Computed values

carbon (C), 2D sheet, biaxially strained in-plane by +3.2% / PBEsol (remark: doubtful) / work function Φ 4.6 eV